Computed values

strontium tantalum oxide (Sr₅Ta₄O₁₅) (space group P-3m1, No. 164), (0001) facet / r2SCAN+rVV10 / valence band maximum below the vacuum level: 5.3 eV
CuCdGaSe3 (space group Cm), (010) surface / r²SCAN / valence band maximum below the vacuum level: 5.2 eV
Cu₂ZnSiS₄ (010) (space group Pmn2₁, No. 31) / r²SCAN / valence band maximum below the vacuum level: 5.1 eV
KTaO3 (space group Pm-3m), (100) surface / r2SCAN+rVV10 / valence band maximum below the vacuum level: 4.7 eV
LuAl3C3 (space group P63/mmc), (10-10) surface / r²SCAN / valence band maximum below the vacuum level: 3.9 eV
calcium gallium arsenide (Ca₃GaAs₃) (space group Pnma, No. 62), (100) facet / r²SCAN / valence band maximum below the vacuum level: 3.4 eV
manganese scandium oxide (Mn₂ScO₄) (space group Imma, No. 74), (110) facet / r²SCAN / valence band maximum below the vacuum level: 4.2 eV
silver cadmium indium selenide (AgCd₂InSe₄) (space group I-42m, No. 121), (102) facet / r2SCAN+rVV10 / valence band maximum below the vacuum level: 5.8 eV